{"formula": "Ta7Se12", "sg": "C2/m", "case": "Br substituting for Se (site 2 of 4), 1 in 24", "xc": "HSE06+D3(BJ)", "electronic density of states near the Fermi level (within about 0.4 eV) [states/eV per atom]": 0.313}
{"formula": "trigonal W3NbSe6Te2", "sg": "P3m1, #156", "case": "bismuth at the tellurium position (Bi_Te) (site 1 of 2), 1/6 substitution", "xc": "rVV10", "remark": "doubtful: the average over energy may be far from the value at the Fermi level itself, and can even change the other way", "electronic density of states near the Fermi level (within about 0.4 eV) [states/eV per atom]": 0.439}
{"formula": "tetragonal InY3La12", "sg": "P4/mmm, #123", "xc": "r²SCAN+SOC", "electronic density of states near the Fermi level (within about 0.4 eV) [states/eV per atom]": 1.387}
{"formula": "Ba3SrPt3", "sg": "R-3", "case": "neutral Sr vacancy, 28-atom cell", "xc": "PBEsol", "electronic density of states near the Fermi level (within about 0.4 eV) [states/eV per atom]": 0.476}
{"formula": "orthorhombic Al5Ru6Ti", "sg": "Cmmm, #65", "xc": "PBEsol", "electronic density of states near the Fermi level (within about 0.4 eV) [states/eV per atom]": 0.727, "Voigt–Reuss–Hill shear modulus [GPa]": 109.6, "Young's modulus (Voigt–Reuss–Hill average) [GPa]": 282.4, "Hill-averaged Poisson ratio": 0.288, "v_L (polycrystal) [km/s]": 6.712, "transverse wave speed c_T in a polycrystalline solid [km/s]": 3.659}
{"formula": "hexagonal Zr3Hf5Ti", "sg": "P-62m, #189", "xc": "HSE06", "electronic density of states near the Fermi level (within about 0.4 eV) [states/eV per atom]": 0.658, "mixing energy relative to TiZr8 and TiHf8 in the P6/mmm structure [meV per atom]": -17.80}
{"formula": "rhombohedral Al3PdCa2", "sg": "R-3m, #166", "case": "germanium at the aluminum position (Ge_Al), 1/12 substitution", "xc": "r²SCAN", "electronic density of states near the Fermi level (within about 0.4 eV) [states/eV per atom]": 0.435}
{"formula": "G-phase Al12Mn", "case": "gallium at the aluminum position (Ga_Al), 1/24 substitution", "xc": "r²SCAN", "electronic density of states near the Fermi level (within about 0.4 eV) [states/eV per atom]": 0.285}